DFT results

- Ti<sub>2</sub>Zr<sub>3</sub>Hf<sub>3</sub>N<sub>8</sub> (space group Cm), N<sub>i</sub><sup>0</sup>, 48-atom cell, from the pure elements: WC (remark: doubtful: it includes the strain energy of another functional's geometry) defect formation energy 2.37 eV